DFT results

TiTaC2 (P4/mmm) (on the lattice of ZrTaC2) was studied in PBEsol, where its ab-plane electron-phonon resistivity at 300 K equals 26.82 μΩ-cm, its c-axis ρ_e-ph at 300 K equals 23.94 μΩ-cm, its electron-phonon coupling constant λ equals 0.670 and its electron mean free path at 300 K equals 4.017 nm.
Ir3Mo (P-6m2, no. 187) was studied in r2SCAN, where its ab-plane electron-phonon resistivity at 300 K equals 12.88 μΩ-cm, its c-axis ρ_e-ph at 300 K equals 21.72 μΩ-cm, its electron-phonon coupling constant λ equals 0.501 and its electron mean free path at 300 K equals 5.144 nm.